Computed values

At the HSE06+D3 level, XeF2 (#139) ([001] axis strained uniaxially by +0.75%) shows a mean electron mass of 1.45 electron masses.